Relaxed structures from a DFT study of As on N's site next to Be on Ga's site in GaN (P63mc)

They can include metastable forms and reference structures, such as a clean host or a free molecule. Learned potentials proposed many of the starting structures, and made any amorphous part.

A periodic cell (AsBeGa149N149, charge +1), relaxed in HSE06:
300
Lattice="15.9242 0 0 -7.9621 13.7908 0 0 0 15.534" pbc="T T T"
Ga 0.003 1.809 0.001
Ga 3.199 1.813 0.001
Ga 12.74 1.844 0.003
Ga 9.553 1.862 0
Ga -1.608 4.54 0
Ga 1.613 4.482 0.008
Ga 7.954 4.611 0
Ga -3.163 7.347 0.006
Ga 3.069 7.343 0.015
Ga 6.342 7.351 0.009
Ga 9.553 7.352 0
Ga 7.986 10.114 0.003
Ga -6.358 12.859 0
Ga -3.184 12.897 0
Ga 0.043 12.878 0.013
Ga 3.195 12.934 0.018
Ga 6.394 12.892 0.006
Ga 0.019 7.052 0.104
Ga 4.927 10.242 0.081
Ga -1.655 10.253 0.088
Be 1.911 10.522 0.287
N 6.368 1.851 1.95
N 4.769 4.606 1.948
N -4.763 10.107 1.947
N 7.964 10.11 1.95
N 1.647 10.195 1.92
N 0.004 1.823 1.953
N 3.19 1.826 1.953
N 12.748 1.843 1.954
N 9.558 1.855 1.953
N -1.59 4.586 1.953
N 1.598 4.568 1.96
N 7.959 4.607 1.952
N 11.15 4.602 1.95
N 0.006 7.303 2.019
N -3.174 7.353 1.955
N 3.166 7.366 1.955
N 6.362 7.359 1.954
N 9.554 7.357 1.951
N -1.582 10.128 1.988
N 4.78 10.122 1.96
N -6.363 12.86 1.951
N -3.176 12.871 1.952
N 0.005 12.893 1.966
N 3.2 12.902 1.969
N 6.375 12.868 1.954
Ga 0.058 9.206 2.532
Ga 1.598 0.91 2.592
Ga 4.785 0.921 2.593
Ga 7.963 0.943 2.59
Ga 11.15 0.946 2.601
Ga 14.334 0.92 2.597
Ga 0 3.66 2.595
Ga 3.194 3.662 2.596
Ga 6.366 3.689 2.587
Ga 9.553 3.69 2.591
Ga 12.737 3.678 2.594
Ga -1.605 6.414 2.625
Ga 1.607 6.398 2.626
Ga 4.768 6.441 2.587
Ga 7.961 6.439 2.592
Ga 11.146 6.437 2.588
Ga -3.178 9.184 2.604
Ga 3.166 9.207 2.587
Ga 6.385 9.184 2.606
Ga 9.563 9.192 2.59
Ga -4.767 11.949 2.589
Ga -1.579 11.981 2.615
Ga 1.599 11.993 2.62
Ga 4.777 11.983 2.614
Ga 7.969 11.95 2.596
N 1.595 0.914 4.543
N 4.782 0.919 4.543
N 7.963 0.935 4.541
N 11.148 0.932 4.548
N 14.331 0.916 4.546
N 0 3.669 4.544
N 3.191 3.671 4.544
N 6.368 3.684 4.54
N 9.553 3.686 4.542
N 12.737 3.678 4.543
N 4.778 6.438 4.536
N 7.96 6.442 4.543
N 11.144 6.438 4.538
N -3.18 9.193 4.545
N 0.018 9.196 4.504
N 3.191 9.197 4.536
N 6.371 9.196 4.545
N 9.556 9.196 4.54
N 7.964 11.95 4.545
N -4.773 11.95 4.539
N 4.781 11.956 4.549
N -1.598 6.428 4.562
N 1.603 6.422 4.56
N -1.588 11.96 4.552
N 1.597 11.97 4.561
Ga 0.003 1.831 5.181
Ga 3.188 1.833 5.181
Ga 6.37 1.847 5.18
Ga 9.554 1.85 5.183
Ga 12.742 1.843 5.185
Ga -1.592 4.586 5.183
Ga 1.595 4.58 5.183
Ga 4.777 4.599 5.18
Ga 7.96 4.602 5.18
Ga 11.146 4.6 5.18
Ga -3.191 7.353 5.18
Ga 0.004 7.357 5.159
Ga 3.192 7.356 5.175
Ga 6.368 7.355 5.184
Ga 9.553 7.357 5.18
Ga -4.775 10.115 5.178
Ga -1.578 10.112 5.159
Ga 1.596 10.121 5.168
Ga 4.78 10.117 5.18
Ga 7.966 10.113 5.186
Ga -6.366 12.868 5.18
Ga -3.186 12.874 5.181
Ga 0.001 12.891 5.179
Ga 3.192 12.887 5.185
Ga 6.375 12.872 5.189
N 0 1.831 7.132
N 3.185 1.834 7.131
N 6.368 1.844 7.133
N 9.554 1.844 7.135
N 12.741 1.839 7.135
N -1.593 4.585 7.128
N 1.593 4.583 7.128
N 4.776 4.6 7.132
N 7.959 4.601 7.132
N 11.145 4.598 7.131
N -3.193 7.353 7.124
N 0 7.351 7.115
N 3.189 7.353 7.119
N 6.365 7.359 7.136
N 9.551 7.356 7.132
N -4.782 10.114 7.127
N -1.592 10.115 7.115
N 1.595 10.119 7.122
N 4.781 10.118 7.128
N 7.959 10.111 7.137
N -6.37 12.867 7.132
N -3.188 12.873 7.13
N -0.004 12.887 7.122
N 3.196 12.881 7.13
N 6.37 12.868 7.139
Ga -1.601 6.427 7.738
Ga 1.599 6.426 7.738
Ga -3.19 9.191 7.745
Ga -0.002 9.191 7.738
Ga 3.192 9.19 7.742
Ga -1.59 11.96 7.748
Ga 1.593 11.972 7.734
Ga 1.594 0.915 7.767
Ga 4.779 0.92 7.767
Ga 7.96 0.928 7.772
Ga 11.147 0.926 7.772
Ga 14.331 0.917 7.77
Ga -0.001 3.669 7.764
Ga 3.188 3.672 7.766
Ga 6.367 3.682 7.77
Ga 9.552 3.682 7.769
Ga 12.736 3.676 7.768
Ga 4.775 6.435 7.771
Ga 7.958 6.438 7.769
Ga 11.142 6.435 7.767
Ga 6.366 9.196 7.776
Ga 9.553 9.193 7.77
Ga -4.777 11.951 7.767
Ga 4.776 11.951 7.776
Ga 7.963 11.95 7.771
N 1.593 0.912 9.719
N 4.779 0.919 9.719
N 7.96 0.925 9.725
N 11.144 0.923 9.724
N 14.328 0.913 9.722
N -0.004 3.667 9.715
N 3.188 3.669 9.718
N 6.365 3.682 9.724
N 9.549 3.683 9.722
N 12.732 3.674 9.719
N -1.613 6.417 9.685
N 1.604 6.415 9.687
N 4.768 6.438 9.727
N 7.954 6.44 9.723
N 11.14 6.436 9.72
N -3.199 9.187 9.697
N -0.005 9.187 9.696
N 3.194 9.184 9.689
N 6.357 9.197 9.736
N 9.548 9.194 9.725
N -4.775 11.948 9.721
N 4.769 11.945 9.735
N 7.96 11.948 9.725
N -1.588 11.967 9.7
N 1.592 11.987 9.674
Ga 1.612 10.148 10.239
Ga -1.597 4.586 10.345
Ga 1.592 4.581 10.342
Ga -0.005 7.309 10.267
Ga -3.187 7.351 10.341
Ga 3.17 7.355 10.349
Ga -1.617 10.127 10.283
Ga -3.183 12.873 10.349
Ga -0.001 1.829 10.352
Ga 3.185 1.832 10.352
Ga 6.368 1.843 10.357
Ga 9.552 1.845 10.357
Ga 12.737 1.837 10.354
Ga 4.772 4.598 10.358
Ga 7.957 4.6 10.356
Ga 11.143 4.597 10.354
Ga 6.36 7.354 10.359
Ga 9.549 7.354 10.356
Ga -4.78 10.11 10.352
Ga 4.758 10.106 10.369
Ga 7.956 10.111 10.358
Ga -6.369 12.866 10.355
Ga 0.007 12.876 10.355
Ga 3.176 12.878 10.359
Ga 6.366 12.867 10.356
N -0.008 7.292 12.203
N -1.615 10.129 12.238
N 1.608 10.18 12.152
N -0.001 1.82 12.306
N 3.186 1.826 12.304
N 6.37 1.846 12.312
N 9.552 1.848 12.31
N 12.739 1.835 12.306
N -1.594 4.582 12.301
N 1.589 4.569 12.294
N 4.766 4.609 12.315
N 7.955 4.605 12.31
N 11.145 4.601 12.309
N -3.18 7.354 12.304
N 3.146 7.369 12.319
N 6.351 7.357 12.317
N 9.549 7.354 12.311
N -4.773 10.105 12.312
N 7.947 10.106 12.318
N -6.368 12.859 12.31
N -3.178 12.868 12.304
N 0.014 12.872 12.32
N 3.176 12.878 12.319
N 6.364 12.859 12.313
N 4.725 10.098 12.357
Ga 0.016 9.185 12.579
Ga 1.595 0.909 12.941
Ga 4.782 0.917 12.938
Ga 7.963 0.926 12.948
Ga 11.142 0.929 12.941
Ga 14.327 0.913 12.937
Ga -0.004 3.657 12.936
Ga 3.184 3.663 12.937
Ga 6.362 3.688 12.944
Ga 9.549 3.687 12.943
Ga 12.734 3.673 12.936
Ga -1.589 6.421 12.921
Ga 1.568 6.399 12.93
Ga 7.951 6.44 12.944
Ga 11.147 6.438 12.941
Ga 4.747 6.452 12.945
Ga -3.167 9.192 12.925
Ga 3.073 9.216 12.924
Ga 6.345 9.192 12.933
Ga 9.553 9.19 12.936
Ga -4.769 11.948 12.938
Ga 7.961 11.948 12.941
Ga -1.58 11.954 12.927
Ga 4.763 11.957 12.933
Ga 1.598 11.942 12.986
As 0.497 9.158 14.84
N 1.6 0.901 14.897
N 4.79 0.921 14.891
N 7.97 0.93 14.902
N 14.326 0.914 14.893
N 11.15 0.951 14.895
N -0.01 3.634 14.894
N 3.211 3.632 14.889
N 6.359 3.701 14.898
N 9.548 3.699 14.897
N 12.724 3.668 14.89
N 1.609 6.268 14.887
N -1.607 6.377 14.887
N 4.717 6.493 14.905
N 7.943 6.455 14.9
N 11.155 6.452 14.898
N -3.109 9.2 14.895
N 2.571 9.204 14.898
N 6.337 9.199 14.899
N 9.567 9.193 14.894
N -4.76 11.945 14.896
N 7.964 11.945 14.899
N -1.579 12 14.888
N 4.773 11.975 14.898
N 1.651 11.949 14.965
Ga 6.374 1.852 15.531
Ga 4.759 4.614 15.529
Ga 11.145 4.606 15.532
Ga -4.76 10.111 15.531

A periodic cell (AsBeGa149N149, net moment 1 μB), relaxed in HSE06:
300
Lattice="15.9242 0 0 -7.9621 13.7908 0 0 0 15.534" pbc="T T T"
Ga 6.365 1.838 -0.001
Ga 9.552 1.836 0
Ga 12.747 1.842 0.009
Ga 3.159 1.886 0.005
Ga 4.788 4.605 0.002
Ga 7.95 4.598 0.001
Ga 11.1 4.603 0.004
Ga 0.029 7.307 0.005
Ga -3.218 7.408 0.006
Ga 3.198 7.359 0.002
Ga 6.374 7.357 0.002
Ga 9.546 7.357 0.001
Ga -4.777 10.113 0.003
Ga 1.59 10.108 -0.001
Ga 4.773 10.101 0.001
Ga 7.96 10.103 0.001
Ga -6.339 12.815 0.006
Ga 6.353 12.826 0.004
Ga 0 12.871 0
Ga 3.182 12.869 0
Ga 0.032 1.586 0.109
Ga -1.794 4.75 0.109
Be 1.991 4.826 0.171
N 1.641 4.624 1.858
N 0.003 1.785 2.028
N 3.182 1.836 1.959
N 6.372 1.838 1.952
N 9.554 1.838 1.953
N 12.742 1.839 1.962
N -1.637 4.626 2.027
N 4.789 4.599 1.955
N 7.96 4.597 1.953
N 11.137 4.597 1.957
N -3.195 7.367 1.96
N -0.003 7.353 1.959
N 3.194 7.363 1.955
N 6.373 7.356 1.954
N 9.551 7.355 1.955
N -4.779 10.111 1.956
N -1.592 10.113 1.952
N 1.594 10.114 1.952
N 4.778 10.11 1.953
N 7.961 10.109 1.955
N -6.364 12.855 1.96
N -3.184 12.87 1.952
N 0.001 12.871 1.954
N 3.185 12.87 1.953
N 6.366 12.861 1.957
Ga 0.028 3.693 2.514
Ga 1.616 0.896 2.622
Ga 4.779 0.92 2.584
Ga 7.961 0.918 2.59
Ga 11.143 0.916 2.589
Ga 14.315 0.901 2.623
Ga 3.182 3.682 2.572
Ga 6.371 3.675 2.591
Ga 9.546 3.676 2.593
Ga 12.716 3.671 2.623
Ga 1.596 6.43 2.572
Ga 4.781 6.437 2.588
Ga 7.961 6.435 2.592
Ga 11.142 6.438 2.593
Ga -1.6 6.467 2.622
Ga -3.186 9.202 2.596
Ga 0.002 9.194 2.584
Ga 3.184 9.195 2.591
Ga 6.369 9.192 2.592
Ga 9.554 9.193 2.592
Ga -4.77 11.946 2.596
Ga 4.772 11.945 2.593
Ga 7.963 11.945 2.593
Ga -1.591 11.952 2.588
Ga 1.591 11.951 2.59
N 4.783 0.917 4.538
N 7.962 0.918 4.543
N 11.142 0.916 4.541
N 0.008 3.681 4.497
N 3.187 3.677 4.531
N 6.372 3.675 4.542
N 9.551 3.676 4.545
N 1.594 6.436 4.531
N 4.781 6.437 4.539
N 7.962 6.434 4.544
N 11.145 6.436 4.545
N -3.185 9.197 4.547
N 0.001 9.199 4.538
N 3.184 9.196 4.542
N 6.369 9.193 4.545
N 9.555 9.193 4.545
N -4.773 11.949 4.547
N 4.775 11.949 4.545
N 7.962 11.949 4.545
N -1.592 11.952 4.542
N 1.592 11.952 4.543
N 1.603 0.909 4.562
N 14.323 0.912 4.564
N 12.729 3.672 4.564
N -1.595 6.448 4.562
Ga 0.003 1.845 5.157
Ga 3.195 1.839 5.171
Ga 6.371 1.837 5.179
Ga 9.552 1.837 5.18
Ga 12.73 1.832 5.186
Ga -1.585 4.595 5.157
Ga 1.593 4.596 5.159
Ga 4.779 4.598 5.168
Ga 7.96 4.596 5.181
Ga 11.139 4.6 5.184
Ga -3.191 7.361 5.185
Ga 0.006 7.362 5.171
Ga 3.187 7.355 5.168
Ga 6.37 7.354 5.18
Ga 9.552 7.355 5.181
Ga -4.777 10.112 5.183
Ga -1.59 10.114 5.18
Ga 1.592 10.114 5.179
Ga 4.776 10.11 5.181
Ga 7.962 10.11 5.181
Ga -6.368 12.862 5.185
Ga -3.182 12.872 5.18
Ga 0 12.87 5.179
Ga 3.183 12.869 5.18
Ga 6.369 12.862 5.184
N 0.001 1.837 7.117
N 3.193 1.835 7.119
N 6.37 1.838 7.133
N 9.553 1.838 7.133
N 12.732 1.834 7.131
N -1.592 4.597 7.117
N 1.595 4.598 7.116
N 4.784 4.6 7.119
N 7.961 4.596 7.133
N 11.14 4.6 7.132
N -3.191 7.359 7.133
N 0.002 7.363 7.119
N 3.191 7.358 7.119
N 6.37 7.354 7.133
N 9.553 7.355 7.133
N -4.777 10.112 7.134
N -1.591 10.114 7.134
N 1.593 10.113 7.133
N 4.777 10.112 7.133
N 7.962 10.111 7.133
N -6.369 12.863 7.133
N -3.183 12.871 7.134
N 0 12.871 7.133
N 3.184 12.87 7.133
N 6.369 12.862 7.132
Ga 1.601 0.917 7.745
Ga 14.328 0.914 7.746
Ga 0.001 3.677 7.745
Ga 3.196 3.674 7.74
Ga 12.733 3.675 7.746
Ga -1.59 6.443 7.745
Ga 1.595 6.446 7.74
Ga 4.779 0.919 7.771
Ga 7.961 0.918 7.769
Ga 11.143 0.916 7.772
Ga 6.369 3.677 7.767
Ga 9.551 3.676 7.77
Ga 4.777 6.434 7.765
Ga 7.961 6.435 7.768
Ga 11.144 6.437 7.769
Ga -3.184 9.196 7.77
Ga 0.001 9.194 7.771
Ga 3.185 9.192 7.767
Ga 6.369 9.192 7.768
Ga 9.554 9.193 7.768
Ga 4.775 11.949 7.77
Ga 7.963 11.948 7.769
Ga -4.774 11.95 7.77
Ga -1.592 11.952 7.77
Ga 1.592 11.95 7.769
N 1.609 0.911 9.696
N 4.776 0.92 9.725
N 7.961 0.918 9.722
N 11.145 0.917 9.724
N 14.32 0.908 9.696
N 0.002 3.678 9.704
N 3.206 3.669 9.684
N 6.37 3.677 9.721
N 9.551 3.676 9.722
N 12.725 3.671 9.696
N 4.775 6.434 9.72
N 7.962 6.435 9.72
N 11.147 6.436 9.721
N -1.59 6.453 9.696
N 1.596 6.457 9.684
N -3.184 9.197 9.721
N 0.001 9.191 9.725
N 3.185 9.193 9.721
N 6.37 9.193 9.72
N 9.554 9.193 9.721
N 4.775 11.949 9.722
N -4.773 11.95 9.721
N -1.592 11.951 9.724
N 1.592 11.95 9.722
N 7.963 11.95 9.721
Ga 0.002 1.807 10.287
Ga 12.74 1.838 10.349
Ga -1.618 4.613 10.287
Ga 1.63 4.618 10.269
Ga 3.184 1.847 10.36
Ga 6.369 1.839 10.358
Ga 9.553 1.837 10.358
Ga 4.776 4.594 10.36
Ga 7.96 4.597 10.356
Ga 11.143 4.597 10.353
Ga 0.008 7.349 10.36
Ga -3.185 7.359 10.351
Ga 3.183 7.354 10.36
Ga 6.368 7.353 10.355
Ga 9.554 7.355 10.356
Ga -4.777 10.112 10.355
Ga -1.59 10.112 10.36
Ga 1.593 10.111 10.358
Ga 4.777 10.11 10.356
Ga 7.962 10.111 10.356
Ga -6.366 12.868 10.351
Ga -3.184 12.873 10.36
Ga 0 12.871 10.358
Ga 3.184 12.869 10.358
Ga 6.368 12.866 10.353
N 0.002 1.797 12.23
N -1.627 4.618 12.23
N 1.646 4.627 12.189
N 6.368 1.838 12.311
N 9.556 1.837 12.312
N 12.746 1.842 12.31
N 3.176 1.859 12.324
N 4.772 4.595 12.316
N 7.959 4.597 12.308
N 11.144 4.597 12.307
N 0.013 7.336 12.324
N -3.187 7.358 12.304
N 3.182 7.35 12.316
N 6.371 7.355 12.307
N 9.553 7.355 12.309
N -4.778 10.112 12.306
N -1.587 10.11 12.314
N 1.592 10.11 12.311
N 4.776 10.109 12.308
N 7.962 10.111 12.309
N -6.367 12.866 12.304
N -3.184 12.877 12.314
N 0.001 12.871 12.31
N 3.185 12.872 12.312
N 6.369 12.867 12.307
Ga 0.025 3.691 12.615
Ga 1.591 0.915 12.942
Ga 7.96 0.918 12.946
Ga 11.15 0.921 12.947
Ga 14.34 0.918 12.935
Ga 6.365 3.678 12.943
Ga 9.55 3.677 12.941
Ga 12.744 3.684 12.935
Ga -1.597 6.435 12.942
Ga 4.779 6.436 12.945
Ga 7.961 6.435 12.943
Ga 11.146 6.438 12.943
Ga -3.185 9.197 12.941
Ga 3.183 9.188 12.943
Ga 6.369 9.192 12.943
Ga 9.555 9.193 12.944
Ga -4.774 11.949 12.941
Ga 1.591 11.949 12.946
Ga 4.775 11.947 12.941
Ga 7.964 11.949 12.943
Ga -1.591 11.952 12.947
Ga 4.769 0.929 12.952
Ga 3.162 3.706 12.982
Ga 1.606 6.4 12.982
Ga 0.005 9.18 12.952
N 1.637 0.835 14.897
N 4.761 0.939 14.905
N 7.96 0.918 14.899
N 11.152 0.922 14.902
N 14.318 0.874 14.898
N 6.366 3.676 14.896
N 9.533 3.673 14.895
N 12.694 3.687 14.898
As 0.141 3.758 14.91
N 3.131 3.76 14.95
N 1.638 6.346 14.95
N 4.791 6.442 14.898
N 7.961 6.434 14.897
N 11.137 6.442 14.9
N -1.642 6.515 14.897
N -3.191 9.22 14.892
N 0.01 9.169 14.905
N 3.182 9.191 14.896
N 6.369 9.192 14.897
N 9.554 9.193 14.899
N -4.757 11.932 14.892
N 1.591 11.949 14.899
N 4.764 11.934 14.895
N 7.964 11.939 14.9
N -1.59 11.953 14.9
Ga -1.583 10.107 15.532
Ga -3.185 12.881 15.532

A periodic cell (AsBeGa149N149, charge -1), relaxed in HSE06:
300
Lattice="15.9242 0 0 -7.9621 13.7908 0 0 0 15.534" pbc="T T T"
Ga 3.187 1.834 0.004
Ga 6.37 1.842 0.003
Ga 9.555 1.842 0.003
Ga 12.738 1.834 0.004
Ga -1.596 4.581 0.024
Ga 1.597 4.581 0.024
Ga 4.78 4.598 0.002
Ga 7.962 4.599 0.003
Ga 11.145 4.598 0.002
Ga -3.204 7.364 0.018
Ga 3.204 7.364 0.018
Ga 6.375 7.36 0.004
Ga 9.55 7.36 0.004
Ga -6.368 12.869 -0.001
Ga -3.186 12.877 0.003
Ga 0 12.881 0
Ga 3.186 12.877 0.003
Ga 6.369 12.869 -0.001
N 0 7.366 1.904
N -4.782 10.118 1.948
N -1.598 10.123 1.95
N 1.598 10.123 1.95
N 4.783 10.118 1.948
N 0 1.832 1.951
N 3.185 1.836 1.957
N 6.369 1.841 1.958
N 9.555 1.841 1.958
N 12.74 1.836 1.957
N -1.593 4.585 1.97
N 1.593 4.585 1.97
N 4.779 4.597 1.955
N 7.962 4.599 1.957
N 11.145 4.597 1.955
N -3.197 7.361 1.966
N 3.197 7.361 1.966
N 6.373 7.358 1.957
N 9.551 7.358 1.957
N 7.962 10.114 1.954
N -6.37 12.871 1.954
N -3.19 12.876 1.957
N 0 12.88 1.954
N 3.19 12.876 1.957
N 6.371 12.871 1.954
Ga 1.592 0.917 2.59
Ga 4.778 0.919 2.593
Ga 7.962 0.922 2.592
Ga 11.147 0.919 2.593
Ga 14.332 0.917 2.59
Ga 0 3.668 2.591
Ga 3.19 3.675 2.591
Ga 6.37 3.679 2.591
Ga 9.554 3.679 2.591
Ga 12.735 3.675 2.591
Ga -1.584 6.445 2.558
Ga 1.585 6.445 2.558
Ga 4.782 6.436 2.591
Ga 7.962 6.438 2.592
Ga 11.143 6.436 2.591
Ga -3.186 9.204 2.579
Ga 0 9.197 2.559
Ga 3.186 9.204 2.579
Ga 6.369 9.198 2.589
Ga 9.556 9.198 2.589
Ga -4.777 11.952 2.589
Ga -1.592 11.957 2.581
Ga 1.592 11.957 2.581
Ga 4.778 11.952 2.589
Ga 7.962 11.952 2.589
N 1.593 0.917 4.544
N 4.778 0.919 4.545
N 7.962 0.922 4.545
N 11.146 0.919 4.545
N 14.332 0.917 4.544
N 0 3.667 4.537
N 3.192 3.672 4.54
N 6.371 3.678 4.544
N 9.553 3.678 4.544
N 12.732 3.673 4.54
N -1.594 6.435 4.521
N 1.594 6.435 4.521
N 4.784 6.433 4.541
N 7.962 6.436 4.545
N 11.141 6.433 4.541
N -3.191 9.199 4.529
N 0 9.198 4.522
N 3.191 9.199 4.529
N 6.37 9.196 4.544
N 9.555 9.196 4.544
N -4.777 11.952 4.544
N -1.592 11.961 4.534
N 1.593 11.961 4.534
N 4.778 11.952 4.544
N 7.962 11.952 4.544
Ga 0 1.834 5.182
Ga 3.186 1.836 5.18
Ga 6.37 1.839 5.18
Ga 9.554 1.839 5.18
Ga 12.739 1.836 5.18
Ga -1.593 4.592 5.154
Ga 1.594 4.592 5.154
Ga 4.779 4.597 5.179
Ga 7.962 4.598 5.18
Ga 11.145 4.597 5.179
Ga -3.188 7.361 5.154
Ga 0 7.357 5.15
Ga 3.189 7.361 5.154
Ga 6.371 7.357 5.18
Ga 9.554 7.357 5.18
Ga -4.775 10.113 5.183
Ga -1.597 10.119 5.152
Ga 1.598 10.119 5.152
Ga 4.776 10.113 5.183
Ga 7.962 10.113 5.182
Ga -6.368 12.869 5.181
Ga -3.183 12.87 5.18
Ga 0 12.871 5.178
Ga 3.183 12.87 5.18
Ga 6.369 12.869 5.181
N 0 1.833 7.133
N 3.186 1.833 7.131
N 6.37 1.839 7.132
N 9.554 1.839 7.132
N 12.738 1.833 7.132
N -1.595 4.578 7.101
N 1.595 4.578 7.1
N 4.778 4.597 7.129
N 7.962 4.597 7.131
N 11.146 4.597 7.129
N -3.198 7.364 7.103
N 0 7.353 7.104
N 3.199 7.364 7.103
N 6.372 7.357 7.131
N 9.553 7.357 7.131
N -4.774 10.111 7.136
N -1.606 10.124 7.095
N 1.607 10.124 7.095
N 4.774 10.111 7.136
N 7.962 10.112 7.135
N -6.369 12.868 7.134
N -3.184 12.87 7.133
N 0 12.869 7.131
N 3.184 12.87 7.133
N 6.369 12.868 7.134
Ga -1.615 6.421 7.7
Ga 1.616 6.421 7.7
Ga 0 9.225 7.698
Ga 1.593 0.916 7.77
Ga 4.78 0.916 7.769
Ga 7.962 0.916 7.769
Ga 11.145 0.916 7.769
Ga 14.331 0.916 7.77
Ga 0 3.678 7.759
Ga 3.186 3.673 7.763
Ga 6.37 3.677 7.769
Ga 9.555 3.677 7.769
Ga 12.739 3.673 7.763
Ga 4.777 6.438 7.764
Ga 7.962 6.436 7.767
Ga 11.147 6.438 7.764
Ga -3.172 9.195 7.774
Ga 3.173 9.195 7.774
Ga 6.367 9.195 7.773
Ga 9.558 9.195 7.773
Ga -4.774 11.949 7.772
Ga -1.591 11.946 7.775
Ga 1.591 11.946 7.775
Ga 4.774 11.949 7.772
Ga 7.962 11.95 7.771
N -1.634 6.404 9.628
N 1.634 6.404 9.628
N 0 9.237 9.61
N 1.593 0.916 9.722
N 4.781 0.915 9.719
N 7.962 0.922 9.719
N 11.143 0.915 9.719
N 14.332 0.916 9.722
N 0 3.678 9.716
N 3.191 3.669 9.714
N 6.371 3.677 9.72
N 9.553 3.677 9.72
N 12.734 3.669 9.714
N 4.782 6.434 9.714
N 7.962 6.435 9.717
N 11.143 6.434 9.714
N -3.161 9.193 9.732
N 3.161 9.193 9.732
N 6.364 9.196 9.725
N 9.56 9.196 9.725
N -4.774 11.948 9.724
N -1.589 11.946 9.725
N 1.589 11.946 9.725
N 4.774 11.948 9.724
N 7.962 11.95 9.722
Ga 0 7.351 10.091
Ga -1.597 4.6 10.349
Ga 1.598 4.6 10.349
Ga 0 1.839 10.358
Ga 3.189 1.832 10.354
Ga 6.371 1.838 10.357
Ga 9.554 1.838 10.357
Ga 12.735 1.832 10.354
Ga 4.778 4.597 10.355
Ga 7.962 4.598 10.356
Ga 11.147 4.597 10.354
Ga -3.177 7.347 10.356
Ga 3.177 7.347 10.356
Ga 6.37 7.355 10.354
Ga 9.555 7.355 10.354
Ga -4.758 10.106 10.367
Ga -1.549 10.102 10.411
Ga 1.549 10.102 10.411
Ga 4.758 10.106 10.367
Ga 7.962 10.111 10.361
Ga -6.366 12.866 10.359
Ga -3.177 12.864 10.359
Ga 0 12.871 10.362
Ga 3.177 12.865 10.359
Ga 6.367 12.866 10.359
N 0 1.832 12.312
N 3.195 1.813 12.306
N 6.369 1.844 12.31
N 9.555 1.844 12.31
N 12.729 1.813 12.306
N -1.635 4.528 12.304
N 1.636 4.528 12.304
N 4.789 4.592 12.311
N 7.962 4.599 12.31
N 11.136 4.592 12.311
N -3.267 7.346 12.307
N 3.267 7.346 12.307
N 6.394 7.361 12.305
N 9.531 7.361 12.305
As 0 7.562 12.348
N -4.752 10.107 12.318
N 4.752 10.107 12.318
N 7.962 10.112 12.313
N -6.368 12.864 12.311
N -3.189 12.881 12.309
N 0 12.903 12.312
N 3.189 12.881 12.309
N 6.369 12.864 12.311
N -1.52 10.156 12.362
N 1.52 10.156 12.361
Ga 1.594 0.912 12.943
Ga 4.785 0.912 12.947
Ga 7.962 0.93 12.948
Ga 11.14 0.912 12.947
Ga 14.331 0.912 12.943
Ga 3.215 3.636 12.947
Ga 12.71 3.636 12.948
Ga 0 3.681 12.944
Ga 6.376 3.676 12.946
Ga 9.549 3.676 12.946
Ga 4.825 6.437 12.948
Ga 7.962 6.439 12.947
Ga 11.1 6.437 12.948
Ga -3.109 9.197 12.945
Ga 3.109 9.197 12.944
Ga 6.357 9.198 12.942
Ga 9.568 9.198 12.942
Ga -4.768 11.946 12.943
Ga 4.768 11.946 12.943
Ga 7.962 11.949 12.945
Ga -1.59 11.97 12.949
Ga 1.59 11.97 12.948
Ga -1.771 6.327 13.017
Ga 1.771 6.327 13.017
Be 0 9.547 13.075
N 0 9.274 14.847
N 1.594 0.917 14.898
N 4.779 0.924 14.901
N 7.962 0.933 14.902
N 11.146 0.925 14.902
N 14.331 0.917 14.898
N 0 3.676 14.902
N 3.192 3.668 14.903
N 6.372 3.68 14.901
N 9.552 3.68 14.901
N 12.732 3.668 14.903
N 4.792 6.435 14.904
N 7.962 6.436 14.902
N 11.132 6.435 14.904
N -3.181 9.195 14.904
N 3.181 9.195 14.904
N 6.37 9.196 14.898
N 9.555 9.196 14.898
N -4.777 11.956 14.899
N -1.598 11.98 14.907
N 1.598 11.98 14.907
N 4.777 11.956 14.899
N 7.962 11.953 14.9
N -1.637 6.409 14.961
N 1.638 6.409 14.961
Ga 0 7.406 15.434
Ga 0 1.835 15.529
Ga -4.77 10.114 15.525
Ga -1.577 10.126 15.516
Ga 1.577 10.126 15.516
Ga 4.771 10.114 15.525
Ga 7.962 10.114 15.531
